Crystal; Case; Method; Remark; log10 of the uptake rate on Mo(110) over that on hydroxylated Si3N4 at 250 °C; log10 of the uptake rate on Mo(110) over that on hydroxylated Si3N4 at 400 °C; log10 of the uptake rate on Mo(110) over that on hydroxylated Si3N4 at 550 °C
bare Mo(110) surface versus the β-Si3N4(0001) surface with 6.0 OH per nm² and 6.0 NH per nm²; "initial uptake of MoCl5 after the inhibitor (dimethylamino)trimethylsilane (100 Pa; a full layer wherever it stays), 10 Pa precursor partial pressure"; transition-state theory on r2SCAN+rVV10 (no better than guessing on published processes); "this method missed its lab check on sticking probabilities; first steps on ideal surfaces, not a film's selectivity; the slab has a lower form; this approach missed its lab check on selectivity; uptake on Mo(110) may be too high; uptake on hydroxylated Si3N4 is rough"; 17.9; 14.9; 13.0